Computed values

[MS1] PNBr2 (Cmc21): hole conductivity effective mass (directional harmonic mean) = 2.264 m_e
[r2SCAN] monoclinic Pt₂Cu₃Au₃ (P2/m, #10), (1,1) superlattice: ΔE_f = -0.1 eV/atom
[PBEsol] trigonal Ru₆Co₄CuNi (P3m1, #156), (2,2) superlattice: ΔE_f = 0.1 eV/atom
[SCAN] trigonal VW₂Si₃C₆ (P3m1, #156) (remark: doubtful: it includes the strain energy of another functional's geometry): ΔE_f = 0.2 eV/atom
[PET-OMAD-S+D3(BJ) (machine-learned potential)] orthorhombic HgGeS (Pmmn, #59): bulk modulus = 39 GPa
[LDA] Fe3Co3Ni2 (P2/c), 2 + 2 superlattice: DOS within ~0.4 eV of E_F = 1.380 states/eV per atom, degree of spin polarisation around E_F = -17.44 %, largest local spin magnetic moment μ_spin = 2.327 μ_B
[PET-MAD-S 1.6 (machine-learned potential)] PtSn4-type IrSn₄: ΔE_f = -0.1 eV/atom
[PET-OMAD-S+D3(BJ) (machine-learned potential)] InBiTeSe (R-3m), 2 + 2 superlattice (remark: doubtful: it relaxed to a cell whose proportions differ from the given one's by over 8%): cell volume per atom = 28 Å³/atom